Simulation summary

With r2SCAN, we obtain for cubic antiperovskite Na3HTe (temperature: 300) a lattice thermal conductivity along the most conductive direction at 300 K (BTE, r2SCAN) of 1.60 W/m-K, an average LTC at 300 K excluding isotope scattering, from r2SCAN Boltzmann transport calculations of 1.61 W/m-K, a four-phonon scattering rate of heat-carrying phonons normalized to their total rate at 300 K (Boltzmann equation, r2SCAN functional) of 18.0 %, a r2SCAN BTE mean free path Λ_50 at 50% thermal conductivity accumulation at 300 K of 6.5 nm, a κ_L along a at 300 K (BTE, r2SCAN) of 1.60 W/m-K and a lattice thermal conductivity along the b axis at 300 K (BTE, r2SCAN) of 1.60 W/m-K.